Computed values

| formula | symmetry | functional | remark | net magnetic moment [μB per atom] |
|---|---|---|---|---|
| triclinic MnVSn2Se8 | P-1 | r²SCAN | not the ground state | 0.35 |